{"formula": "Ag₃V₂", "sg": "I4/mmm", "xc": "r2SCAN", "lowest q = 0 optical phonon frequency ν_opt (minus sign if imaginary) [cm^-1]": 68.30}
{"formula": "BaPdSnSi2", "sg": "I4mm", "xc": "MACE-MPA-0 (machine-learned potential)", "lowest q = 0 optical phonon frequency ν_opt (minus sign if imaginary) [cm^-1]": 80.75}
{"formula": "Al₂Ge", "sg": "P6₃/mmc", "xc": "rVV10", "lowest q = 0 optical phonon frequency ν_opt (minus sign if imaginary) [cm^-1]": 43.75}
{"formula": "LaAgPt2Tl2", "sg": "Cccm", "xc": "PET-OMAD-S (machine-learned potential)", "lowest q = 0 optical phonon frequency ν_opt (minus sign if imaginary) [cm^-1]": -66.80}
{"formula": "PdPtTe₄", "sg": "P3̄m1", "xc": "PET-OMat-S (machine-learned potential)", "lowest q = 0 optical phonon frequency ν_opt (minus sign if imaginary) [cm^-1]": 32.95}
{"formula": "NiPt₂Mg", "sg": "Cmmm", "case": "under +6.75% shear between [010] and [100]", "xc": "MACE-MPA-0 (machine-learned potential)", "lowest q = 0 optical phonon frequency ν_opt (minus sign if imaginary) [cm^-1]": 57.76}
{"formula": "TlCs₄F₅", "sg": "I4", "xc": "PET-MAD-S 1.6 (machine-learned potential)", "lowest q = 0 optical phonon frequency ν_opt (minus sign if imaginary) [cm^-1]": 20.55}
{"formula": "PdMo", "sg": "Pmma", "xc": "HISS", "lowest q = 0 optical phonon frequency ν_opt (minus sign if imaginary) [cm^-1]": 94.29}
{"formula": "Ga₃Al₂BP₆", "sg": "Pmm2", "xc": "PBEsol", "lowest q = 0 optical phonon frequency ν_opt (minus sign if imaginary) [cm^-1]": 72.40}
{"formula": "CdAt₂", "sg": "R3̄m", "case": "P = 1.5 GPa", "xc": "optB88-vdW", "lowest q = 0 optical phonon frequency ν_opt (minus sign if imaginary) [cm^-1]": 41.26}
{"formula": "CuAuLa₂Ge₂", "sg": "P6̄m2", "xc": "PBEsol", "lowest q = 0 optical phonon frequency ν_opt (minus sign if imaginary) [cm^-1]": -60.36}
{"formula": "Ru₃ZrB", "sg": "Pm3̄m", "xc": "HISS+SOC", "lowest q = 0 optical phonon frequency ν_opt (minus sign if imaginary) [cm^-1]": 172.4}